RbKPaO4 [I4mm] | HSE06 | calculated band gap Eg: 0.66 eV
MnO2 [P63mc] | HSE06 | calculated band gap Eg: 3.31 eV; vs lab value: MnO2 (phase not stated): band gap 0.25 eV
cubic ZnMn2Se4 [Fd-3m, #227] | HSE06 | calculated band gap Eg: 0.00 eV
monoclinic Ca2SiO4 [P2_1/m, #11] | HSE06 | calculated band gap Eg: 6.45 eV